r2SCAN gives TiCoGe (P-62m) a mean Bader charge on titanium atoms of 1.39 e, a mean Bader charge on cobalt atoms of -0.85 e and a mean Bader charge on germanium atoms of -0.54 e.